Calculated properties

formula, symmetry, system, theory, result
orthorhombic Gd1 Li1 O4 Si1, Pnma, -, PBE+U, unit-cell edge length a 10.96 Å; b 6.489 Å; cell length c 4.980 Å
monoclinic Hg2 Te3 Zn1, C2, -2% equibiaxial strain in (100), DFT (PBEsol), unit-cell edge length a 7.563 Å; b 4.480 Å; cell length c 9.839 Å; D_calc 8.465 g/cm^3; average nearest-neighbor distance 2.678 Å; shortest Te–neighbor distance in the first coordination shell 2.631 Å